Q: What does PBE give for orthorhombic ordered Si0.5Ge0.5O2 (Pnc2, No. 30)?
A: The density is 5.242 g/cm^3, the mean distance to the closest neighbouring atom is 1.798 Å, the lattice constant a is 4.688 Å, the lattice parameter b is 4.246 Å, the cell length c is 5.242 Å and the average nearest-neighbor distance at the 6-coordinate Si site is 1.821 Å.

Q: What does PBEsol give for cubic CuAg2Sn (Fm-3m, No. 225)?
A: The density is 9.715 g/cm^3, the mean distance to the closest neighbouring atom is 2.806 Å, the lattice constant a is 6.480 Å and the average nearest-neighbor distance at the 8-coordinate Cu site is 2.806 Å.

Q: What does PBE give for cubic ordered Ga0.25Sc0.75N (P-43m, No. 215)?
A: The density is 3.892 g/cm^3, the mean distance to the closest neighbouring atom is 2.054 Å, the lattice constant a is 4.809 Å and the average nearest-neighbor distance at the 4-coordinate Sc site is 2.102 Å.

Task: estimate the PBEsol result for orthorhombic ScTaIn2As2 (F222, No. 22).
Answer: density 8.913 g/cm^3, mean distance to the closest neighbouring atom 2.787 Å, lattice constant a 5.310 Å, lattice parameter b 9.106 Å, cell length c 9.330 Å and average nearest-neighbor distance at the 10-coordinate In site 2.945 Å

Q: What does PBE+D3(BJ) give for monoclinic HfMoSe4 (P2/m, No. 10)?
A: The density is 7.709 g/cm^3, the mean distance to the closest neighbouring atom is 2.584 Å, the lattice constant a is 6.029 Å, the lattice parameter b is 3.477 Å, the cell length c is 6.065 Å and the angle β between the conventional lattice vectors a and c is 90.07 deg.

Q: What does PBE give for cubic MnFePt6 (Fm-3m, No. 225)?
A: The density is 17.67 g/cm^3, the mean distance to the closest neighbouring atom is 2.771 Å, the lattice constant a is 7.838 Å and the average nearest-neighbor distance at the 12-coordinate Pt site is 2.771 Å.

Q: What does r2SCAN give for tetragonal NiIn2O4 (I4/mmm, No. 139)?
A: The density is 7.294 g/cm^3, the mean distance to the closest neighbouring atom is 1.971 Å and the lattice constant a is 3.760 Å.

Q: What does PBE give for orthorhombic ZrNbSi2 (Pmc21, No. 26)?
A: The density is 6.020 g/cm^3, the mean distance to the closest neighbouring atom is 2.554 Å, the lattice constant a is 3.768 Å, the lattice parameter b is 5.187 Å, the cell length c is 6.783 Å and the average nearest-neighbor distance at the 7-coordinate Nb site is 2.724 Å.

Q: What does PBEsol give for MgZn2Se3 (Imm2)?
A: The density is 4.587 g/cm^3, the mean distance to the closest neighbouring atom is 2.462 Å, the lattice constant a is 4.048 Å, the lattice parameter b is 12.18 Å, the cell length c is 5.756 Å and the average nearest-neighbor distance at the 4-coordinate Se site is 2.487 Å.

Q: What does PBEsol give for trigonal AgIr3Ni2 (P3m1, No. 156)?
A: The density is 16.46 g/cm^3, the mean distance to the closest neighbouring atom is 2.556 Å, the lattice constant a is 2.685 Å, the cell length c is 12.96 Å and the average nearest-neighbor distance at the 12-coordinate Ag site is 2.784 Å.

Task: estimate the r2SCAN result for orthorhombic Ga4TeSeS2 (Amm2, No. 38).
Answer: density 4.781 g/cm^3, mean distance to the closest neighbouring atom 2.490 Å, lattice constant a 6.245 Å, lattice parameter b 11.23 Å and cell length c 10.88 Å

Q: What does PBEsol give for orthorhombic TiW2NbC4 (Pmm2, No. 25)?
A: The density is 10.88 g/cm^3, the mean distance to the closest neighbouring atom is 2.177 Å, the lattice constant a is 2.947 Å, the lattice parameter b is 5.615 Å, the cell length c is 5.131 Å and the average nearest-neighbor distance at the 6-coordinate Ti site is 2.234 Å.

Q: What does PBE give for monoclinic Ru2MoGe2Si4 (Cm, No. 8)?
A: The density is 7.071 g/cm^3, the mean distance to the closest neighbouring atom is 2.493 Å, the lattice constant a is 12.41 Å, the lattice parameter b is 3.362 Å, the cell length c is 6.747 Å and the angle β between the conventional lattice vectors a and c is 112.0 deg.

Task: estimate the PBE result for monoclinic La3TiO6 (Pm, No. 6).
Answer: density 6.033 g/cm^3, mean distance to the closest neighbouring atom 2.193 Å, lattice constant a 6.332 Å, lattice parameter b 3.888 Å, cell length c 6.340 Å and angle β between the conventional lattice vectors a and c 98.66 deg

Q: What does PBEsol give for aluminum nitride (AlN)?
A: The density is 3.253 g/cm^3, the mean distance to the closest neighbouring atom is 1.892 Å, the lattice constant a is 3.114 Å, the cell length c is 4.984 Å and the average nearest-neighbor distance at the 4-coordinate Al site is 1.895 Å.
When AlN (P63mc) is measured, the density is 3.26 g/cm³ (point group 6mm) and a = 3.114, c = 4.986 Å (2H).

Q: What does PBEsol give for rhombohedral Sn2Pb3CGe4 (R3m, No. 160)?
A: The density is 6.962 g/cm^3, the mean distance to the closest neighbouring atom is 2.551 Å, the lattice constant a is 4.258 Å, the cell length c is 52.93 Å and the average nearest-neighbor distance at the 4-coordinate Pb site is 2.655 Å.